First-principles data

Task: estimate the r²SCAN+rVV10 result for cubic As1 Ba1 Pd1 [P2₁3, #198].
Answer: mean atomic volume 25.6 A^3/atom

Q: What does r²SCAN+rVV10 give for K2Li4BiSb [Pmm2]?
A: The mean atomic volume is 27.7 A^3/atom.

Q: What does r2SCAN give for tetragonal In1 Mg2 Pt1 [P4/mmm, #123]?
A: The mean atomic volume is 18.9 A^3/atom.

Q: What does r2SCAN give for trigonal Al1 Cs2 N5 O15 [P3₁21, #152]?
A: The mean atomic volume is 15.3 A^3/atom.

Q: What does r2SCAN give for monoclinic Au7 Sn1 [C2/m, #12]?
A: The mean atomic volume is 18.2 A^3/atom.

Task: estimate the r2SCAN result for Bi3O2(PO4)2 [P-1].
Answer: mean atomic volume 13.1 A^3/atom

Q: What does r²SCAN+rVV10 give for C14H17IO3 [P-1]?
A: The mean atomic volume is 9.7 A^3/atom.

Q: What does r2SCAN give for orthorhombic Au8 Cu1 Sn2 [Immm, #71]?
A: The mean atomic volume is 18.9 A^3/atom.